DFT (r2SCAN) predicts that an O atom (bonded to 3 Ga at 1.87 to 1.91 Å) in amorphous Ga-Zn oxide (Ga:Zn = 2:1) (defect-free, quenched sample 6) (remark: such values missed their lab check; a learned potential made the glass) has an oxygen-17 quadrupolar coupling C_Q of 4.95 MHz and an electric field gradient asymmetry parameter of 0.47. DFT (r2SCAN) predicts that an O atom (bonded to 2 Ga and 1 Zn; 2.76 Å from the defect) at an O vacancy with one H 2.8 Å away (charge -1; as H on metal; the missing O was bonded to 3 Ga; the metals nearest to the vacant site are Ga at 1.5 Å, Ga at 1.6 Å, Ga at 2.3 Å, Ga at 2.9 Å and Ga at 3.1 Å) in amorphous gallium zinc oxide with an atomic Ga:Zn ratio of 5:1 (remark: such values missed their lab check; a learned potential made the glass; metals trap two of the electrons) has an oxygen-17 quadrupolar coupling C_Q of 5.79 MHz and an electric field gradient asymmetry parameter of 0.21. DFT (r2SCAN) gives an O atom (bonded to 1 In and 2 Ga at 1.83 to 2.12 Å) (the higher in coupling of 2 such) in amorphous In-Ga oxide (In:Ga = 1:2) (defect-free, quenched sample 8) (remark: such values missed their lab check; a learned potential made the glass) an oxygen-17 quadrupolar coupling C_Q of 6.24 MHz and an electric field gradient asymmetry parameter of 0.19.